First-principles data

r2SCAN run on Cu3Sn3S8 (R-3m) finished: saturation magnetic polarisation J_s = 0.042 T, spin polarisation P(E_F) = -100 %
r2SCAN run on Na3ScNp2S6 (C2/m) finished: hole eff. mass (b direction) = 0.78 mₑ, m_h* along a = 0.85 mₑ, effective mass of holes along c* = 29 mₑ
r2SCAN run on Sr4Cu2O7 (P21/c) finished: Cu 3d orbital occupancy per atom = 9.0, centre of gravity of the occupied Cu 3d states with respect to the top of the valence band = -2.91 eV, O 2p orbital occupancy per atom = 5.2, centre of gravity of the occupied O 2p states with respect to the top of the valence band = -1.83 eV
r2SCAN run on Eu3Ga2 (C2/c) finished: g(E_F) = 0.84 per eV per atom